Simulation summary

Ge<sub>2</sub>SbGaTe<sub>5</sub> in P3m1, (0001) in-plane biaxial strain of +1.6% | rev-vdW-DF2 | strain normal to the (0001) plane -1.895 %
alpha-quartz SiO<sub>2</sub> in P3<sub>2</sub>21, (0001) in-plane biaxial strain of +3.6% | PBEsol | strain normal to the (0001) plane -0.388 %
α-Si<sub>3</sub>N<sub>4</sub>, (0001) in-plane biaxial strain of -2.4% | PBEsol | strain normal to the (0001) plane 1.510 %
PbSiP<sub>2</sub> in R3m, (0001) in-plane biaxial strain of +0.8% | PBE+D3(BJ) | strain normal to the (0001) plane -0.250 %
AlB<sub>2</sub> in P6/mmm, (0001) in-plane biaxial strain of -3% | PBEsol | strain normal to the (0001) plane 0.657 %
Sb<sub>2</sub>S<sub>3</sub> in R-3m, (0001) in-plane biaxial strain of -1.5% | PBE+D3(BJ) (remark: doubtful) | strain normal to the (0001) plane 1.681 %
NbTaLi<sub>2</sub>S<sub>6</sub> in R3, (0001) in-plane biaxial strain of -2% | PBE | strain normal to the (0001) plane 1.500 %
TaSi4C5 in P3m1, +0.75% biaxial strain in the (0001) plane | r²SCAN | strain normal to the (0001) plane -0.267 %